First-principles data

[r2SCAN] In2N (space group R3m): net spin moment = 0.00 μ_B/atom
[r2SCAN] Mn3GeP4 (space group Cm): modulus of rigidity (G) = 14 GPa, Young's modulus = 39 GPa
[r2SCAN] BeH(BH4) (space group C2221) (remark: the crystal is unstable): average H2 desorption energy for complete release = 0.15 eV per molecule
[r2SCAN+U] MnTi25O52 (space group I-4) (remark: the magnetic order is undecided): largest site-resolved magnetic moment = 2.59 μB, magnetisation μ0M = 0.04 T, energy by which FM order is favored over the best competing order = 0.0 meV per magnetic atom
[r2SCAN] BaRe2O7 (space group C2/c): r2SCAN-calculated ε_inf = 8.18
[r2SCAN] ordered MnSn0.5Ge0.5 (space group Pmmn): volumetric mass density = 6.82 g/cm³, E_compound − E_competing phases = 75 meV/atom, cohesive energy Ec = 3.46 eV/atom, electronic DOS g(EF) = 0.31 per eV per atom
[r2SCAN] fluorite CdF2, (331) surface: surface energy = 0.61 J/m2
[r2SCAN+U] TiV2O6 (space group C2/m): largest site-resolved magnetic moment = 0.78 μB, magnetisation μ0M = 0.00 T, energy by which FM order is favored over the best competing order = -2 meV per magnetic atom
[r2SCAN] CaY2CrFe2C6 (space group Amm2): volumetric mass density = 4.94 g/cm³, E_compound − E_competing phases = 72 meV/atom, cohesive energy Ec = 5.94 eV/atom, electronic DOS g(EF) = 0.34 per eV per atom
[r2SCAN] Ba2Ru3O9 (space group I23), (111) surface: surface energy = 1.00 J/m2
[r2SCAN] Na4WO5 (space group P2_1/c): calculated energy band gap = 4.02 eV
[r2SCAN] ZrTcO4 (space group P2/c) (remark: not an altermagnet): transport spin polarization for the optimal current direction = 0.00 %, maximal altermagnetic spin-splitting energy = 0.00 eV, average AM spin splitting = 0.000 eV